Calculated properties

| Formula | Symmetry | System | Theory | Work function [eV] |
|---|---|---|---|---|
| orthorhombic ordered Zr₀.₅Ti₀.₅Si (100) surface | Pmn2₁ | 5.5-Å-thick slab | DFT (PBE) | 3.87 |
| tetragonal ordered Zr₀.₂Ti₀.₈N (110) surface | I4/mmm | 4.3-Å-thick slab | DFT-LDA | 3.01 |
| orthorhombic ZrPtSi₂ (100) surface | Pmn2₁ | 8.1-Å-thick slab | WC | 4.03 |
| orthorhombic Si₃C (100) surface | Pmn2₁ | 5.0-Å-thick slab | PW91 | 4.56 |
| orthorhombic NbW₂ (100) surface | Fmmm | 8.0-Å-thick slab | vdW-DF-cx | 4.29 |
| orthorhombic PtNiGeSi (100) surface | Pmn2₁ | 7.1-Å-thick slab | DFT (PBEsol) | 4.79 |
| B33 ZrNi (010) surface | - | 9.9-Å-thick slab | DFT-LDA | 3.87 |
| orthorhombic ordered Hg₀.₅Zn₀.₅O (110) surface | Cmmm | 12.2-Å-thick slab | PBE+D4 | 5.72 |